HSE06 gives Hf on Si's site next to Si on N's site in β-Si3N4 (P63/m) (remark: Hf_Si–Si_N(+4) may not be converged; Hf_Si–Si_N(+3) may not be converged) a (4+/3+) defect level above the top of the valence band of 0.48 eV and a (4+/3+) defect level below the bottom of the conduction band of 5.30 eV.
r²SCAN with HSE06 band edges predicts that the Ba_Cs defect in cubic perovskite CsCaF₃ (Pm-3m, #221) (remark: further charges may be stable) has a no-phonon line energy for hole trapping by the defect in charge state 0 of 8.19 eV, a lattice relaxation energy for hole capture by the 0 charge state of 1.75 eV, a mean phonon energy E_ph for capture of a hole by the 0 charge state of 29 meV, a lower bound on the Huang–Rhys factor S for hole capture in charge state 0 of 60.6, a classical nonradiative hole-trapping barrier (defect charge 0 before capture) of 5.94 eV and a peak photon energy emitted if hole capture by the 0 charge state is radiative of 6.44 eV.
r²SCAN gives the neutral V_Ta defect in Ti₃TaC₄ (Cmmm, #65) (Ta-rich) a formation energy of 6.94 eV.
r²SCAN predicts that the (110) surface of antiperovskite MgCo3C (Pm-3m) (ending in 2 Co over MgCoC and, on the other side, ending in MgCoC over 2 Co) has a γ_avg of 2.32 J m-2 and an isotropic part of the mean tensile surface stress of 1.5 N/m.
r²SCAN predicts that the (111) surface of V2MoFe (Fm-3m) (ending in half a plane of Fe over V) has a surface relaxation Δz of the outer Fe atoms (relative to the slab center, outward positive) of -0.26 angstrom.
r²SCAN+U gives the Ga₂AlVO₆ (110) surface (C2/c, #15) (O termination above V) an E_surf of 1.32 J m-2.
r²SCAN gives the (01-11) surface of RhCu2 (P-3m1) (ending in RhCu2 over RhCu2) a surface relaxation Δz of the outer Cu atoms (relative to the slab center, outward positive) of -0.09 angstrom and a surface relaxation Δz of the outer Rh atoms (relative to the slab center, outward positive) of 0.03 angstrom.
r²SCAN+rVV10 with HSE06 band edges predicts that interstitial Se in MgZnSe2 (Pmn21) has a (+/0) defect level above the top of the valence band of 0.53 eV, a (+/0) defect level below the bottom of the conduction band of 2.48 eV, a (0/2-) defect level above the top of the valence band of 2.72 eV and a (0/2-) defect level below the bottom of the conduction band of 0.29 eV.
r²SCAN predicts that the (001) surface of Pd5SbAs (P4/mmm) (ending in half a plane of As over 2 Pd) has a work function Φ of 5.08 eV.
HSE06 predicts that the LiGaCl₄ (001) surface (P2₁/c, #14) (2 Cl termination above Li, from the bulk band edges) has an E_vac − E_CBM of 2.79 eV.
r²SCAN with HSE06 band edges gives the V_As defect in Mg₃As₂ (Ia-3, #206) (site 8a at 0 0 0) an emission bandwidth at room temperature for electron capture by a center of charge +2 of 0.38 eV.
r²SCAN with HSE06 band edges predicts that the Cu_Zn defect in zinc-blende ZnO (in the growth that favours it most) has a defect formation energy at mid-gap of 0.85 eV.